First-principles data

compound, case, functional, remark, result
amorphous InGaZnO4, "In atom (bonded to 6 O; 3.87 Å from the defect) at interstitial H (charge -1; as H on metal; nearest metals Zn at 1.6 Å, In at 2.1 Å, Zn at 2.8 Å, In at 3.0 Å and Ga at 3.3 Å)", HSE06 on r2SCAN geometries, "such values missed their lab check, which had only other elements; a learned potential made the glass; usually not the lowest form at this charge", ¹¹⁵In nuclear quadrupole coupling constant (C_Q) 302 MHz
a-InZnO (In:Zn = 5:1), "In atom (bonded to 6 O; 2.54 Å from the defect) (the lower in coupling of 2 such) at interstitial H (charge +1; as a hydroxyl; nearest metals Zn at 2.2 Å, In at 2.5 Å, In at 2.5 Å, Zn at 2.7 Å and In at 2.8 Å)", r2SCAN, "such values missed their lab check, which had only other elements; a learned potential made the glass; the sign means little, as η is near 1", ¹¹⁵In nuclear quadrupole coupling constant (C_Q) 115 MHz; asymmetry parameter η of the electric field gradient tensor 0.92
a-InZnO (In:Zn = 2:1), "In atom (bonded to 5 O at 2.04 to 2.18 Å), pristine, quenched model 1", r2SCAN with semicore states, "such values missed their lab check, which had only other elements; a learned potential made the glass", ¹¹⁵In nuclear quadrupole coupling constant (C_Q) 303 MHz
non-crystalline In2O3, "In atom (bonded to 5 O; to 4 O without the defect; 3.46 Å from the defect) at interstitial H (charge +1; as a hydroxyl; nearest metals In at 2.7 Å, In at 2.8 Å, In at 3.1 Å, In at 3.2 Å and In at 3.2 Å)", LAK on r2SCAN geometries, "such values missed their lab check, which had only other elements; a learned potential made the glass; includes a lasting rearrangement of the glass; the sign means little, as η is near 1", ¹¹⁵In nuclear quadrupole coupling constant (C_Q) -256 MHz